Calculated properties

formula, symmetry, lab value, theory, result
Nb2C, "Pnnm, #58", "Nb2C (L'3 type, P63/mmc): density 7.83 g/cm³", r2SCAN, volumetric mass density 7.823 g cm⁻³; average nearest-neighbor distance 2.170 Å; unit-cell edge length a 4.936 Å; b-axis length 5.529 Å; unit cell dimension c 3.077 Å; average of the 3 shortest interatomic distances from the Nb site 2.199 Å
ordered Li2HfSe2.5S0.5, "Pm, #6", -, PBEsol, volumetric mass density 5.737 g cm⁻³; average nearest-neighbor distance 2.594 Å; unit-cell edge length a 6.679 Å; b-axis length 3.765 Å; unit cell dimension c 9.347 Å; angle β between the conventional lattice vectors a and c 91.40 °
DyCsSe2, "R-3m, #166", -, PBEsol, volumetric mass density 6.011 g cm⁻³; average nearest-neighbor distance 3.034 Å; unit-cell edge length a 4.194 Å; unit cell dimension c 24.67 Å; average of the 6 shortest interatomic distances from the Cs site 3.536 Å
V4WC4N, "R-3m, #166", -, r2SCAN, volumetric mass density 8.133 g cm⁻³; average nearest-neighbor distance 2.079 Å; unit-cell edge length a 2.957 Å; unit cell dimension c 36.38 Å; average of the 6 shortest interatomic distances from the V site 2.081 Å
VW3S4Se4, Imm2, -, r2SCAN+D3(BJ), volumetric mass density 7.595 g cm⁻³; average nearest-neighbor distance 2.418 Å; unit-cell edge length a 3.235 Å; b-axis length 25.26 Å; unit cell dimension c 5.600 Å; average of the 6 shortest interatomic distances from the V site 2.426 Å
SrB2Te4, "I422, #97", -, PBEsol, volumetric mass density 5.381 g cm⁻³; average nearest-neighbor distance 2.442 Å; unit-cell edge length a 7.961 Å; unit cell dimension c 6.033 Å; average of the 8 shortest interatomic distances from the Sr site 3.376 Å
AlTi4Mo5, "P4/mmm, #123", -, r2SCAN, volumetric mass density 7.386 g cm⁻³; average nearest-neighbor distance 2.719 Å; unit-cell edge length a 3.258 Å; unit cell dimension c 14.79 Å; mean distance between the Ti site and its first-shell neighbors 2.867 Å
LuTe, "P63/mmc, #194", -, r2SCAN, volumetric mass density 9.174 g cm⁻³; average nearest-neighbor distance 2.996 Å; unit-cell edge length a 4.181 Å; unit cell dimension c 14.47 Å; average of the 6 shortest interatomic distances from the Lu site 3.017 Å